Calculated properties

* hexagonal Ca3IrPd2In3 (space group P-62m, no. 189), ISPIN = 1: r2SCAN meta-GGA formation energy -0.7 eV per atom
* MgI2 (space group Fd-3m): an optimally tuned hybrid with spin-orbit coupling computed band gap 5.0 eV